Relaxed structures from a DFT study of Mo on Si's site at the threading edge (a-type) dislocation in SiC (P63mc)

They can include metastable forms and reference structures, such as a clean host or a free molecule. Learned potentials proposed many of the starting structures, and made any amorphous part.

The defect in the perfect supercell (C240MoSi239, charge -1, net moment 3 μB), relaxed in r2SCAN:
480
Lattice="15.3883 -15.992 0 15.3883 15.992 0 0 0 10.0766" pbc="T T T"
Si 16.954 -13.301 0.001
Si 12.301 -10.646 0
Si 18.476 -10.642 0
Si 3.112 0.009 0.001
Si 6.177 -0.001 0
Si 9.241 0 -0.001
Si 27.688 -0.007 0.004
Si 18.474 10.644 -0.001
Si 13.837 13.32 0.004
C 13.851 -13.321 1.89
C 16.935 -13.314 1.893
C 12.308 -10.654 1.888
C 15.389 -10.655 1.887
C 18.47 -10.651 1.889
C 7.695 -7.997 1.887
C 10.771 -7.992 1.888
C 13.849 -7.992 1.887
C 16.927 -7.991 1.887
C 20.006 -7.991 1.888
C 6.159 -5.333 1.887
C 9.234 -5.33 1.887
C 12.311 -5.329 1.887
C 15.388 -5.328 1.887
C 18.465 -5.328 1.887
C 21.542 -5.329 1.887
C 24.618 -5.333 1.886
C 4.622 -2.668 1.887
C 7.698 -2.667 1.888
C 10.774 -2.665 1.888
C 13.85 -2.664 1.887
C 16.926 -2.664 1.887
C 20.002 -2.665 1.887
C 23.079 -2.666 1.886
C 26.157 -2.668 1.883
C 3.093 0 1.893
C 6.167 -0.002 1.889
C 9.239 -0.001 1.888
C 12.313 0 1.888
C 15.388 0 1.887
C 18.464 0 1.887
C 21.538 -0.001 1.887
C 24.612 -0.002 1.887
C 27.688 0.003 1.893
C 4.62 2.667 1.888
C 7.697 2.665 1.888
C 10.773 2.665 1.888
C 13.85 2.665 1.887
C 16.927 2.665 1.887
C 20.004 2.664 1.887
C 23.081 2.664 1.887
C 26.159 2.668 1.886
C 6.156 5.332 1.888
C 9.232 5.329 1.888
C 12.31 5.329 1.887
C 15.388 5.329 1.887
C 18.466 5.329 1.887
C 21.544 5.329 1.887
C 24.621 5.332 1.887
C 7.693 7.996 1.887
C 10.769 7.992 1.888
C 13.849 7.994 1.887
C 16.928 7.993 1.887
C 20.008 7.992 1.888
C 12.304 10.654 1.887
C 15.39 10.658 1.886
C 18.472 10.654 1.888
C 13.847 13.316 1.893
C 16.933 13.324 1.89
C 0.017 0.01 2.008
Si 15.398 -14.21 2.538
Si 13.849 -11.546 2.516
Si 16.93 -11.544 2.517
Si 9.234 -8.885 2.518
Si 12.31 -8.882 2.519
Si 15.388 -8.883 2.518
Si 18.467 -8.88 2.52
Si 21.543 -8.884 2.518
Si 7.695 -6.22 2.518
Si 10.772 -6.218 2.518
Si 13.849 -6.218 2.518
Si 16.927 -6.217 2.518
Si 20.005 -6.217 2.518
Si 23.081 -6.219 2.518
Si 6.157 -3.555 2.518
Si 9.234 -3.554 2.518
Si 12.311 -3.553 2.518
Si 15.388 -3.553 2.518
Si 18.465 -3.553 2.518
Si 21.543 -3.553 2.518
Si 24.621 -3.554 2.516
Si 1.548 -0.883 2.537
Si 4.623 -0.889 2.517
Si 7.699 -0.889 2.52
Si 10.774 -0.888 2.519
Si 13.85 -0.888 2.518
Si 16.927 -0.888 2.518
Si 20.003 -0.888 2.518
Si 23.08 -0.889 2.517
Si 26.157 -0.887 2.516
Si 29.244 -0.885 2.5
Si 3.078 1.777 2.52
Si 6.156 1.776 2.518
Si 9.234 1.776 2.519
Si 12.311 1.777 2.518
Si 15.388 1.777 2.518
Si 18.466 1.777 2.518
Si 21.544 1.776 2.518
Si 24.624 1.774 2.517
Si 27.7 1.774 2.517
Si 4.616 4.443 2.518
Si 7.693 4.441 2.518
Si 10.771 4.442 2.518
Si 13.849 4.442 2.518
Si 16.927 4.442 2.518
Si 20.006 4.441 2.518
Si 23.084 4.44 2.518
Si 26.161 4.441 2.516
Si 9.231 7.106 2.518
Si 12.31 7.107 2.518
Si 15.388 7.108 2.518
Si 18.467 7.107 2.518
Si 21.546 7.105 2.518
Si 10.769 9.771 2.517
Si 13.848 9.775 2.517
Si 16.927 9.773 2.516
Si 20.007 9.77 2.519
Si 12.311 12.434 2.516
Si 15.386 12.439 2.517
Si 18.469 12.435 2.516
C 15.389 -14.203 4.438
C 13.849 -11.54 4.409
C 16.929 -11.54 4.411
C 9.234 -8.885 4.413
C 12.31 -8.88 4.413
C 15.388 -8.879 4.413
C 18.466 -8.879 4.413
C 21.542 -8.884 4.413
C 7.697 -6.221 4.413
C 10.773 -6.217 4.413
C 13.849 -6.216 4.413
C 16.927 -6.216 4.413
C 20.003 -6.217 4.413
C 23.079 -6.221 4.412
C 6.161 -3.557 4.413
C 9.236 -3.554 4.413
C 12.312 -3.553 4.413
C 15.388 -3.552 4.413
C 18.464 -3.552 4.413
C 21.54 -3.554 4.412
C 24.615 -3.557 4.41
C 1.55 -0.896 4.437
C 4.626 -0.893 4.411
C 7.7 -0.89 4.414
C 10.775 -0.889 4.413
C 13.85 -0.888 4.413
C 16.926 -0.888 4.413
C 20.002 -0.889 4.413
C 23.077 -0.89 4.412
C 26.15 -0.894 4.409
C 29.228 -0.895 4.423
C 3.078 1.777 4.416
C 6.157 1.776 4.414
C 9.234 1.776 4.413
C 12.311 1.777 4.413
C 15.388 1.777 4.413
C 18.465 1.777 4.413
C 21.543 1.776 4.413
C 24.621 1.776 4.413
C 27.699 1.777 4.413
C 4.616 4.443 4.414
C 7.693 4.441 4.413
C 10.771 4.441 4.413
C 13.849 4.442 4.413
C 16.927 4.442 4.413
C 20.005 4.441 4.413
C 23.083 4.441 4.413
C 26.16 4.443 4.413
C 9.23 7.105 4.413
C 12.309 7.106 4.413
C 15.388 7.106 4.413
C 18.467 7.106 4.413
C 21.546 7.105 4.413
C 10.767 9.768 4.412
C 13.848 9.771 4.413
C 16.928 9.771 4.413
C 20.009 9.768 4.413
C 12.301 12.431 4.409
C 15.389 12.437 4.413
C 18.474 12.431 4.409
Si 13.848 -13.318 5.037
Si 16.928 -13.318 5.04
Si 12.311 -10.658 5.036
Si 15.388 -10.658 5.037
Si 18.466 -10.658 5.037
Si 7.696 -7.997 5.037
Si 10.772 -7.995 5.037
Si 13.849 -7.994 5.037
Si 16.927 -7.994 5.037
Si 20.004 -7.994 5.037
Si 6.158 -5.332 5.037
Si 9.234 -5.331 5.037
Si 12.311 -5.33 5.037
Si 15.388 -5.329 5.037
Si 18.465 -5.329 5.037
Si 21.542 -5.33 5.036
Si 24.619 -5.332 5.036
Si 4.62 -2.668 5.036
Si 7.696 -2.667 5.037
Si 10.773 -2.665 5.037
Si 13.85 -2.665 5.037
Si 16.927 -2.665 5.037
Si 20.003 -2.665 5.036
Si 23.08 -2.666 5.035
Si 26.156 -2.668 5.034
Si 3.086 -0.004 5.04
Si 6.158 -0.002 5.037
Si 9.235 -0.001 5.037
Si 12.312 0 5.037
Si 15.388 0 5.037
Si 18.465 0 5.037
Si 21.542 -0.001 5.036
Si 24.619 -0.003 5.036
Si 27.693 -0.007 5.031
Si 4.614 2.664 5.039
Si 7.693 2.664 5.037
Si 10.772 2.665 5.037
Si 13.85 2.666 5.037
Si 16.927 2.666 5.037
Si 20.006 2.664 5.037
Si 23.084 2.663 5.037
Si 26.163 2.662 5.038
Si 6.153 5.33 5.037
Si 9.231 5.329 5.037
Si 12.31 5.331 5.037
Si 15.388 5.331 5.037
Si 18.467 5.33 5.037
Si 21.546 5.329 5.037
Si 24.623 5.329 5.037
Si 7.692 7.995 5.037
Si 10.769 7.995 5.037
Si 13.849 7.997 5.037
Si 16.927 7.997 5.037
Si 20.007 7.994 5.037
Si 12.307 10.66 5.036
Si 15.388 10.664 5.038
Si 18.469 10.658 5.036
Si 13.841 13.324 5.031
Si 16.935 13.319 5.036
Si 15.385 15.989 5.05
C 13.843 -13.308 6.915
C 16.933 -13.31 6.919
C 12.308 -10.654 6.924
C 15.388 -10.656 6.925
C 18.469 -10.653 6.925
C 7.695 -7.997 6.926
C 10.771 -7.992 6.925
C 13.849 -7.992 6.925
C 16.927 -7.992 6.925
C 20.006 -7.992 6.925
C 6.158 -5.333 6.925
C 9.234 -5.33 6.925
C 12.311 -5.329 6.925
C 15.388 -5.328 6.925
C 18.465 -5.329 6.925
C 21.542 -5.33 6.925
C 24.617 -5.333 6.924
C 4.621 -2.669 6.925
C 7.698 -2.667 6.925
C 10.774 -2.665 6.926
C 13.85 -2.664 6.925
C 16.926 -2.664 6.925
C 20.002 -2.665 6.925
C 23.078 -2.667 6.924
C 26.153 -2.67 6.921
C 3.095 -0.005 6.919
C 6.164 -0.001 6.925
C 9.238 -0.001 6.925
C 12.313 0 6.925
C 15.388 0 6.925
C 18.464 0 6.925
C 21.539 -0.001 6.925
C 24.613 -0.002 6.924
C 27.68 -0.005 6.911
C 4.619 2.667 6.929
C 7.696 2.665 6.926
C 10.773 2.665 6.926
C 13.85 2.665 6.926
C 16.927 2.665 6.925
C 20.004 2.664 6.925
C 23.081 2.664 6.925
C 26.158 2.665 6.928
C 6.156 5.332 6.926
C 9.232 5.329 6.925
C 12.31 5.329 6.926
C 15.388 5.329 6.925
C 18.466 5.329 6.926
C 21.544 5.329 6.925
C 24.621 5.331 6.926
C 7.693 7.995 6.925
C 10.769 7.992 6.925
C 13.848 7.993 6.925
C 16.928 7.993 6.926
C 20.007 7.992 6.925
C 12.305 10.654 6.924
C 15.387 10.658 6.928
C 18.471 10.654 6.924
C 13.836 13.312 6.911
C 16.94 13.311 6.915
C 0.001 0 6.973
Si 29.198 0.909 7.542
Si 15.386 14.169 7.541
Si 12.307 -12.431 7.56
Si 15.388 -12.437 7.557
Si 18.469 -12.43 7.563
Si 10.77 -9.769 7.557
Si 13.849 -9.771 7.557
Si 16.928 -9.77 7.557
Si 20.006 -9.768 7.557
Si 9.233 -7.106 7.557
Si 12.31 -7.106 7.557
Si 15.388 -7.106 7.557
Si 18.466 -7.106 7.557
Si 21.544 -7.106 7.556
Si 4.618 -4.445 7.557
Si 7.695 -4.443 7.557
Si 10.772 -4.442 7.557
Si 13.849 -4.441 7.556
Si 16.927 -4.441 7.556
Si 20.004 -4.441 7.556
Si 23.081 -4.442 7.556
Si 26.158 -4.444 7.556
Si 3.078 -1.778 7.556
Si 6.157 -1.778 7.557
Si 9.235 -1.777 7.557
Si 12.311 -1.777 7.557
Si 15.388 -1.776 7.556
Si 18.465 -1.777 7.556
Si 21.542 -1.777 7.556
Si 24.619 -1.778 7.556
Si 27.695 -1.779 7.552
Si 1.576 0.909 7.559
Si 4.625 0.887 7.563
Si 7.699 0.887 7.558
Si 10.774 0.888 7.557
Si 13.85 0.889 7.557
Si 16.927 0.888 7.557
Si 20.003 0.888 7.557
Si 23.079 0.886 7.557
Si 26.152 0.884 7.565
Si 6.156 3.554 7.558
Si 9.233 3.553 7.557
Si 12.311 3.554 7.557
Si 15.388 3.554 7.557
Si 18.466 3.553 7.557
Si 21.544 3.552 7.557
Si 24.621 3.552 7.558
Si 7.694 6.219 7.557
Si 10.77 6.217 7.557
Si 13.849 6.219 7.557
Si 16.927 6.218 7.557
Si 20.006 6.216 7.557
Si 23.083 6.218 7.557
Si 9.232 8.883 7.556
Si 12.307 8.881 7.557
Si 15.388 8.883 7.558
Si 18.469 8.88 7.557
Si 21.545 8.883 7.557
Si 13.842 11.544 7.565
Si 16.932 11.541 7.56
C 24.612 -1.779 9.45
C 27.685 -1.785 9.441
C 1.713 0.988 9.402
C 29.066 0.986 9.389
C 15.387 14.017 9.388
C 12.289 -12.405 9.453
C 15.391 -12.431 9.452
C 18.489 -12.399 9.455
C 10.764 -9.76 9.451
C 13.847 -9.765 9.452
C 16.929 -9.764 9.451
C 20.014 -9.758 9.451
C 9.231 -7.104 9.451
C 12.309 -7.104 9.451
C 15.388 -7.103 9.451
C 18.467 -7.103 9.451
C 21.546 -7.103 9.451
C 4.621 -4.448 9.452
C 7.697 -4.443 9.451
C 10.773 -4.441 9.451
C 13.849 -4.44 9.451
C 16.926 -4.44 9.451
C 20.003 -4.441 9.451
C 23.08 -4.442 9.451
C 26.154 -4.45 9.45
C 3.086 -1.779 9.451
C 6.163 -1.779 9.451
C 9.237 -1.777 9.451
C 12.312 -1.776 9.451
C 15.388 -1.776 9.451
C 18.463 -1.776 9.451
C 21.538 -1.777 9.451
C 4.661 0.888 9.455
C 7.712 0.888 9.452
C 10.779 0.888 9.451
C 13.851 0.888 9.451
C 16.925 0.888 9.451
C 19.998 0.888 9.451
C 23.065 0.888 9.451
C 26.122 0.884 9.457
C 6.164 3.558 9.452
C 9.236 3.552 9.451
C 12.312 3.552 9.451
C 15.388 3.552 9.451
C 18.465 3.552 9.451
C 21.541 3.552 9.451
C 24.614 3.556 9.452
C 7.697 6.22 9.451
C 10.77 6.213 9.451
C 13.849 6.214 9.451
C 16.927 6.215 9.451
C 20.006 6.213 9.451
C 23.08 6.219 9.451
C 9.231 8.881 9.451
C 12.303 8.869 9.451
C 15.388 8.875 9.452
C 18.473 8.87 9.451
C 21.545 8.881 9.451
C 13.827 11.518 9.457
C 16.945 11.514 9.453
Mo 30.754 -0.014 10.006
Si 13.828 -13.296 10.074
Si 15.389 -10.659 10.074
Si 7.694 -7.997 10.075
Si 10.768 -7.99 10.075
Si 13.849 -7.993 10.075
Si 16.927 -7.992 10.075
Si 20.009 -7.989 10.075
Si 6.157 -5.333 10.075
Si 9.232 -5.329 10.075
Si 12.31 -5.329 10.075
Si 15.388 -5.329 10.075
Si 18.466 -5.329 10.075
Si 21.544 -5.328 10.075
Si 24.62 -5.333 10.074
Si 4.619 -2.666 10.074
Si 7.697 -2.666 10.075
Si 10.773 -2.665 10.075
Si 13.85 -2.665 10.075
Si 16.926 -2.665 10.075
Si 20.003 -2.665 10.075
Si 23.08 -2.665 10.074
Si 26.156 -2.668 10.069
Si 12.314 0 10.075
Si 15.388 0 10.075
Si 18.463 0 10.075
Si 21.536 0 10.075
Si 24.604 -0.001 10.075
Si 4.622 2.668 10.074
Si 7.698 2.665 10.075
Si 10.774 2.665 10.075
Si 13.85 2.665 10.075
Si 16.927 2.665 10.075
Si 20.003 2.664 10.075
Si 23.08 2.663 10.074
Si 26.154 2.661 10.074
Si 6.158 5.333 10.075
Si 9.233 5.328 10.075
Si 12.31 5.329 10.075
Si 15.388 5.329 10.075
Si 18.466 5.329 10.075
Si 21.544 5.328 10.075
Si 24.62 5.331 10.075
Si 7.694 7.996 10.075
Si 10.768 7.99 10.075
Si 13.847 7.993 10.074
Si 16.927 7.993 10.075
Si 20.008 7.989 10.075
Si 12.302 10.646 10.075
Si 15.383 10.657 10.074
Si 16.943 13.293 10.074

The defect in the perfect supercell (C240MoSi239, charge -1, net moment 1 μB), relaxed in r2SCAN:
480
Lattice="15.3883 -15.992 0 15.3883 15.992 0 0 0 10.0766" pbc="T T T"
Si 16.919 -13.312 0.036
Si 12.313 -10.662 -0.001
Si 3.075 0.002 0.02
Si 30.761 0.001 0.034
Si 26.163 2.665 -0.001
C 13.849 -13.326 1.887
C 16.927 -13.303 1.921
C 12.312 -10.66 1.888
C 15.387 -10.653 1.886
C 18.47 -10.652 1.885
C 7.696 -7.998 1.887
C 10.773 -7.996 1.887
C 13.849 -7.991 1.887
C 16.928 -7.99 1.887
C 20.006 -7.99 1.887
C 6.158 -5.335 1.885
C 9.235 -5.332 1.886
C 12.311 -5.328 1.886
C 15.388 -5.327 1.887
C 18.466 -5.327 1.887
C 21.544 -5.328 1.887
C 24.619 -5.332 1.887
C 4.62 -2.673 1.881
C 7.697 -2.667 1.884
C 10.773 -2.665 1.886
C 13.85 -2.663 1.886
C 16.927 -2.663 1.887
C 20.004 -2.663 1.887
C 23.081 -2.665 1.887
C 26.156 -2.668 1.887
C 3.095 -0.011 1.913
C 6.163 0 1.881
C 9.237 0 1.885
C 12.313 0.001 1.886
C 15.389 0.001 1.887
C 18.466 0.001 1.887
C 21.542 0.001 1.887
C 24.617 -0.001 1.887
C 27.692 -0.003 1.885
C 30.756 -0.013 1.92
C 4.617 2.667 1.885
C 7.695 2.665 1.887
C 10.772 2.665 1.886
C 13.85 2.665 1.887
C 16.927 2.666 1.887
C 20.005 2.666 1.887
C 23.082 2.665 1.887
C 26.16 2.664 1.888
C 6.155 5.332 1.888
C 9.232 5.33 1.887
C 12.31 5.329 1.887
C 15.388 5.33 1.887
C 18.466 5.33 1.887
C 21.544 5.33 1.887
C 24.623 5.33 1.888
C 7.694 7.997 1.887
C 10.77 7.993 1.887
C 13.849 7.993 1.887
C 16.927 7.994 1.887
C 20.006 7.994 1.887
C 12.307 10.656 1.887
C 15.387 10.658 1.888
C 18.466 10.659 1.887
C 13.843 13.317 1.885
C 16.926 13.324 1.885
Si 15.388 -14.215 2.526
Si 13.854 -11.551 2.52
Si 16.93 -11.533 2.529
Si 9.235 -8.886 2.518
Si 12.313 -8.885 2.519
Si 15.388 -8.881 2.519
Si 18.468 -8.88 2.519
Si 21.542 -8.884 2.519
Si 7.696 -6.221 2.517
Si 10.773 -6.22 2.517
Si 13.85 -6.217 2.518
Si 16.928 -6.217 2.518
Si 20.006 -6.216 2.518
Si 23.081 -6.219 2.518
Si 6.157 -3.557 2.515
Si 9.234 -3.554 2.516
Si 12.311 -3.553 2.517
Si 15.389 -3.552 2.518
Si 18.466 -3.552 2.518
Si 21.544 -3.552 2.518
Si 24.62 -3.555 2.518
Si 1.536 -0.89 2.525
Si 4.63 -0.898 2.517
Si 7.697 -0.889 2.515
Si 10.773 -0.888 2.517
Si 13.85 -0.887 2.517
Si 16.928 -0.887 2.518
Si 20.005 -0.887 2.518
Si 23.082 -0.888 2.518
Si 26.158 -0.89 2.518
Si 29.224 -0.9 2.527
Si 3.077 1.778 2.525
Si 6.152 1.776 2.516
Si 9.231 1.777 2.517
Si 12.31 1.777 2.517
Si 15.388 1.778 2.518
Si 18.466 1.778 2.518
Si 21.545 1.777 2.518
Si 24.623 1.776 2.519
Si 27.702 1.774 2.52
Si 4.613 4.443 2.519
Si 7.691 4.442 2.518
Si 10.77 4.442 2.518
Si 13.849 4.442 2.518
Si 16.927 4.443 2.518
Si 20.006 4.442 2.518
Si 23.085 4.442 2.518
Si 26.164 4.44 2.519
Si 9.231 7.106 2.518
Si 12.309 7.107 2.518
Si 15.388 7.108 2.518
Si 18.466 7.108 2.518
Si 21.545 7.107 2.518
Si 10.77 9.77 2.518
Si 13.848 9.772 2.519
Si 16.926 9.773 2.518
Si 20.005 9.773 2.517
Si 12.308 12.434 2.518
Si 15.386 12.439 2.518
Si 18.465 12.44 2.516
C 15.384 -14.214 4.417
C 13.853 -11.548 4.415
C 16.931 -11.523 4.409
C 9.236 -8.886 4.413
C 12.312 -8.883 4.413
C 15.388 -8.875 4.413
C 18.469 -8.873 4.413
C 21.543 -8.882 4.413
C 7.698 -6.223 4.411
C 10.774 -6.219 4.412
C 13.85 -6.214 4.412
C 16.928 -6.212 4.412
C 20.006 -6.213 4.412
C 23.08 -6.219 4.413
C 6.163 -3.562 4.409
C 9.238 -3.556 4.411
C 12.313 -3.552 4.412
C 15.389 -3.55 4.412
C 21.542 -3.551 4.412
C 24.616 -3.557 4.412
C 18.466 -3.55 4.412
C 1.537 -0.89 4.417
C 4.645 -0.906 4.396
C 7.705 -0.892 4.409
C 10.777 -0.888 4.411
C 13.852 -0.887 4.412
C 16.928 -0.886 4.412
C 20.003 -0.886 4.412
C 23.078 -0.888 4.412
C 26.152 -0.893 4.412
C 29.215 -0.907 4.407
C 3.077 1.778 4.417
C 6.155 1.775 4.412
C 9.234 1.776 4.412
C 12.311 1.777 4.412
C 15.389 1.778 4.412
C 18.466 1.778 4.412
C 21.543 1.778 4.413
C 24.621 1.776 4.413
C 27.699 1.773 4.415
C 4.615 4.445 4.414
C 7.693 4.442 4.413
C 10.771 4.442 4.412
C 13.849 4.442 4.412
C 16.927 4.442 4.412
C 20.005 4.442 4.413
C 23.084 4.442 4.413
C 26.162 4.441 4.414
C 9.231 7.105 4.413
C 12.309 7.106 4.413
C 15.388 7.106 4.413
C 18.466 7.107 4.412
C 21.545 7.106 4.412
C 10.767 9.768 4.413
C 13.847 9.77 4.413
C 16.927 9.771 4.413
C 20.006 9.771 4.412
C 12.302 12.428 4.412
C 15.385 12.435 4.414
C 18.467 12.437 4.412
Si 13.854 -13.329 5.044
Si 16.919 -13.308 5.037
Si 12.316 -10.663 5.038
Si 15.391 -10.654 5.043
Si 18.467 -10.651 5.042
Si 7.698 -7.999 5.036
Si 10.775 -7.997 5.037
Si 13.851 -7.992 5.037
Si 16.928 -7.991 5.037
Si 20.006 -7.99 5.038
Si 6.159 -5.336 5.035
Si 9.236 -5.332 5.035
Si 12.312 -5.329 5.036
Si 15.389 -5.328 5.036
Si 18.466 -5.327 5.037
Si 21.544 -5.328 5.037
Si 24.619 -5.332 5.037
Si 4.625 -2.673 5.035
Si 7.698 -2.668 5.034
Si 10.774 -2.665 5.035
Si 13.851 -2.664 5.036
Si 16.928 -2.663 5.036
Si 20.005 -2.663 5.036
Si 23.081 -2.665 5.037
Si 26.156 -2.669 5.037
Si 3.101 -0.014 5.012
Si 6.164 -0.005 5.035
Si 9.237 -0.001 5.035
Si 12.313 0 5.036
Si 15.389 0.001 5.036
Si 18.466 0.001 5.036
Si 21.543 0.001 5.037
Si 24.619 -0.002 5.037
Si 27.694 -0.006 5.042
Si 30.755 -0.004 5.035
Si 4.61 2.665 5.042
Si 7.691 2.664 5.037
Si 10.771 2.665 5.036
Si 13.849 2.666 5.036
Si 16.927 2.666 5.036
Si 20.006 2.666 5.037
Si 23.084 2.665 5.037
Si 26.164 2.662 5.038
Si 6.152 5.331 5.038
Si 9.23 5.329 5.037
Si 12.309 5.33 5.037
Si 15.388 5.331 5.036
Si 18.467 5.331 5.036
Si 21.546 5.33 5.037
Si 24.625 5.328 5.037
Si 7.692 7.996 5.037
Si 10.768 7.993 5.037
Si 13.848 7.995 5.037
Si 16.927 7.997 5.037
Si 20.006 7.996 5.036
Si 12.306 10.656 5.038
Si 15.386 10.662 5.038
Si 18.466 10.662 5.036
Si 13.841 13.319 5.041
Si 16.924 13.33 5.041
C 13.845 -13.324 6.928
C 16.925 -13.207 6.886
C 12.31 -10.658 6.927
C 15.379 -10.631 6.929
C 18.482 -10.626 6.929
C 7.697 -8.001 6.925
C 10.773 -7.995 6.925
C 13.845 -7.984 6.925
C 16.929 -7.984 6.925
C 20.012 -7.981 6.926
C 6.163 -5.344 6.924
C 9.236 -5.333 6.924
C 12.31 -5.326 6.925
C 15.389 -5.325 6.925
C 18.467 -5.324 6.925
C 21.545 -5.325 6.925
C 24.618 -5.333 6.925
C 4.639 -2.698 6.923
C 7.703 -2.671 6.922
C 10.775 -2.665 6.924
C 13.851 -2.663 6.925
C 16.928 -2.662 6.925
C 20.004 -2.662 6.925
C 23.08 -2.664 6.925
C 26.152 -2.672 6.925
C 3.219 -0.083 6.862
C 30.669 -0.061 6.883
C 6.193 -0.004 6.923
C 9.247 0 6.924
C 12.316 0.001 6.924
C 15.39 0.001 6.925
C 18.465 0.002 6.925
C 21.539 0.001 6.925
C 24.61 0 6.925
C 27.669 -0.007 6.929
C 4.621 2.669 6.928
C 7.698 2.666 6.925
C 10.774 2.665 6.925
C 13.851 2.665 6.925
C 16.927 2.666 6.925
C 20.004 2.666 6.925
C 23.081 2.665 6.926
C 26.157 2.665 6.927
C 6.158 5.336 6.926
C 9.233 5.33 6.925
C 12.31 5.329 6.925
C 15.388 5.329 6.925
C 18.466 5.329 6.925
C 21.544 5.329 6.925
C 24.622 5.329 6.926
C 7.695 7.997 6.926
C 10.769 7.99 6.926
C 13.848 7.991 6.926
C 16.927 7.992 6.925
C 20.006 7.992 6.925
C 12.302 10.646 6.926
C 15.386 10.653 6.926
C 18.466 10.655 6.925
C 13.827 13.293 6.928
C 16.925 13.319 6.928
Si 15.388 -12.42 7.545
Si 3.1 -1.806 7.548
Si 4.649 0.883 7.547
Si 29.222 0.88 7.545
Si 12.313 -12.439 7.557
Si 18.465 -12.412 7.551
Si 10.774 -9.773 7.557
Si 13.847 -9.76 7.558
Si 16.929 -9.763 7.557
Si 20.011 -9.757 7.558
Si 9.235 -7.109 7.556
Si 12.31 -7.103 7.556
Si 15.389 -7.104 7.555
Si 18.469 -7.102 7.555
Si 21.547 -7.101 7.556
Si 4.625 -4.458 7.554
Si 7.697 -4.446 7.554
Si 10.773 -4.441 7.555
Si 13.85 -4.44 7.556
Si 16.928 -4.44 7.556
Si 20.006 -4.439 7.556
Si 23.083 -4.44 7.556
Si 26.158 -4.447 7.555
Si 6.162 -1.782 7.552
Si 9.236 -1.777 7.554
Si 12.312 -1.776 7.555
Si 15.389 -1.776 7.556
Si 18.466 -1.775 7.556
Si 21.543 -1.776 7.556
Si 24.619 -1.777 7.556
Si 27.692 -1.784 7.556
Mo 1.591 0.854 7.636
Si 7.71 0.889 7.554
Si 10.778 0.889 7.555
Si 13.852 0.889 7.556
Si 16.928 0.889 7.556
Si 20.004 0.889 7.556
Si 23.079 0.888 7.556
Si 26.149 0.885 7.558
Si 6.154 3.555 7.556
Si 9.232 3.553 7.556
Si 12.311 3.553 7.556
Si 15.389 3.554 7.556
Si 18.466 3.554 7.556
Si 21.544 3.553 7.556
Si 24.623 3.552 7.557
Si 7.694 6.22 7.556
Si 10.77 6.216 7.556
Si 13.849 6.217 7.556
Si 16.927 6.218 7.556
Si 20.006 6.218 7.556
Si 23.085 6.216 7.556
Si 9.232 8.883 7.556
Si 12.306 8.877 7.556
Si 15.387 8.882 7.556
Si 18.466 8.882 7.555
Si 21.548 8.878 7.555
Si 13.839 11.534 7.557
Si 16.925 11.548 7.556
Si 15.364 14.2 7.552
C 15.387 -12.429 9.45
C 4.618 -4.449 9.449
C 7.695 -4.444 9.449
C 10.772 -4.441 9.45
C 3.077 -1.778 9.448
C 6.157 -1.779 9.448
C 9.234 -1.777 9.449
C 12.312 -1.776 9.45
C 4.617 0.889 9.447
C 7.699 0.889 9.449
C 10.775 0.889 9.45
C 29.23 0.885 9.449
C 12.31 -12.437 9.453
C 18.463 -12.429 9.454
C 10.771 -9.772 9.452
C 13.846 -9.766 9.452
C 16.928 -9.765 9.452
C 20.01 -9.764 9.452
C 9.233 -7.108 9.45
C 12.309 -7.104 9.451
C 15.388 -7.103 9.451
C 18.468 -7.103 9.451
C 21.546 -7.103 9.451
C 13.849 -4.44 9.45
C 16.927 -4.439 9.451
C 20.006 -4.439 9.451
C 23.083 -4.44 9.451
C 26.159 -4.445 9.451
C 15.389 -1.775 9.45
C 18.466 -1.775 9.451
C 21.543 -1.775 9.451
C 24.619 -1.777 9.451
C 27.694 -1.781 9.451
C 13.851 0.889 9.45
C 16.927 0.889 9.451
C 20.004 0.889 9.451
C 23.079 0.889 9.451
C 26.154 0.889 9.452
C 6.156 3.557 9.451
C 9.234 3.554 9.451
C 12.311 3.553 9.451
C 15.389 3.553 9.451
C 18.466 3.553 9.451
C 21.543 3.553 9.451
C 24.621 3.554 9.452
C 7.696 6.221 9.451
C 10.771 6.217 9.451
C 13.849 6.216 9.451
C 16.927 6.217 9.451
C 20.005 6.217 9.451
C 23.083 6.217 9.451
C 9.233 8.884 9.451
C 12.309 8.879 9.451
C 15.387 8.88 9.451
C 18.466 8.881 9.451
C 21.545 8.881 9.45
C 13.845 11.54 9.451
C 16.925 11.546 9.451
C 15.38 14.213 9.454
C 1.523 0.9 9.664
Si 13.856 -13.33 10.072
Si 15.388 -10.658 10.072
Si 18.468 -10.656 10.073
Si 7.695 -7.998 10.074
Si 10.773 -7.996 10.075
Si 13.849 -7.994 10.075
Si 16.928 -7.994 10.075
Si 20.007 -7.992 10.075
Si 6.155 -5.333 10.073
Si 9.233 -5.331 10.073
Si 12.31 -5.329 10.074
Si 15.388 -5.329 10.074
Si 18.467 -5.329 10.074
Si 21.545 -5.328 10.075
Si 24.622 -5.331 10.075
Si 4.614 -2.667 10.07
Si 7.693 -2.665 10.072
Si 10.771 -2.664 10.073
Si 13.849 -2.664 10.074
Si 16.928 -2.664 10.074
Si 20.005 -2.664 10.075
Si 23.083 -2.664 10.075
Si 26.16 -2.667 10.074
Si 6.154 0.002 10.07
Si 9.234 0.001 10.073
Si 12.311 0.001 10.074
Si 15.389 0.001 10.074
Si 18.466 0.001 10.075
Si 21.543 0.001 10.075
Si 24.62 0 10.075
Si 27.697 -0.001 10.072
Si 4.609 2.667 10.071
Si 7.692 2.666 10.074
Si 10.771 2.665 10.074
Si 13.849 2.665 10.074
Si 16.927 2.666 10.074
Si 20.005 2.666 10.075
Si 23.084 2.665 10.075
Si 6.155 5.332 10.075
Si 9.232 5.33 10.075
Si 12.31 5.33 10.075
Si 15.388 5.33 10.075
Si 18.466 5.33 10.074
Si 21.544 5.33 10.075
Si 24.623 5.33 10.075
Si 7.694 7.997 10.075
Si 10.771 7.993 10.075
Si 13.849 7.994 10.075
Si 16.927 7.995 10.075
Si 20.005 7.995 10.074
Si 12.309 10.657 10.075
Si 15.387 10.66 10.075
Si 18.464 10.661 10.074
Si 13.847 13.322 10.073
Si 16.923 13.331 10.071
